- Y₆GaSe₃S₂ (C2/m): r²SCAN real part of the dielectric constant at a wavelength of 633 nm -0.02, imaginary part of the dielectric constant at a wavelength of 633 nm 7.1
- LaHg₂ (P6/mmm): r²SCAN ρλ along the worst axis 19.4 ×10⁻¹⁶ Ω m², degree of spin polarization of the current 13 %
- Hf₂NbC₃ (Pnma): r²SCAN L* value 66, a* -3, CIELAB b* -5, C* 5
- Ba₄TiNb₃O₁₂ (Im-3m): r2SCAN+U 2p orbital population per O atom (occupied states) 5.0, normalized first moment of the occupied O 2p projected density of states about EF -5.43 eV
- Nb₂Co₃Rh₃ (Pmmm): r²SCAN optical absorption per unit volume of a small spherical particle in water between 400 and 700 nm 6.4 μm²/μm³, optical absorption per unit volume of a small spherical particle in water between 700 and 1350 nm 2.2 μm²/μm³
- La₄RhAg₃ (P4/mmm): r²SCAN average Bader volume of La 23.8 Å³, average Bader volume of Rh 27.1 Å³, average Bader volume of Ag 29.6 Å³
- ZrWMo (Imma): r²SCAN ρλ along the worst axis 13.9 ×10⁻¹⁶ Ω m²
- Tl₂CuCl₃F (Cmmm): HSE06 computed smallest direct gap 2.70 eV, computed E_gap with SO coupling 2.50 eV
- SrPdP₆ (C2/m): r²SCAN CB effective mass me* at 13° from the a* direction 0.12 mₑ, electron effective mass me* along the b direction 0.35 mₑ, effective mass of electrons at an angle of 13° to the crystallographic c axis 0.59 mₑ
- Ca₂TiTaO₆ (C2/m): r2SCAN+U magnitude of the Ti spin magnetic moment with spin-orbit coupling 0.65 μ_B
- rubidium hexachloroplumbate(IV) (Fm-3m): r2SCAN+rVV10 shear elastic modulus 9.2 GPa, tensile modulus 23.6 GPa, Poisson coefficient 0.28, volumetric mass density 3.77 g/cc, bulk modulus under hydrostatic loading 18.0 GPa, Ranganathan–Ostoja-Starzewski anisotropy index 0.58
- Ni₂RhSn (C2/m): r²SCAN magnetic moment at the Rh site 0.28 μ_B
- Pd₂AgAu₉ (P4/mmm): r²SCAN average Bader volume of Pd 15.4 Å³, average Bader volume of Ag 15.1 Å³, average Bader volume of Au 17.6 Å³
- C₁₂H₁₄BrNO₂ (P2₁): r2SCAN+rVV10 2p orbital population per C atom (occupied states) 2.8, carbon 2p band centre (filled states only, valence band top at zero) -5.52 eV, 1s orbital population per H atom (occupied states) 0.7, hydrogen 1s band centre (filled states only, valence band top at zero) -6.01 eV, 2p orbital population per O atom (occupied states) 4.6, oxygen 2p band centre (filled states only, valence band top at zero) -4.77 eV
- Ta₄VW₃ (Pmmm): r²SCAN ρλ along the worst axis 16.0 ×10⁻¹⁶ Ω m²
- Sc₂PtZn₂ (Cmmm): r²SCAN L* value 76, a* 1, CIELAB b* 12, C* 12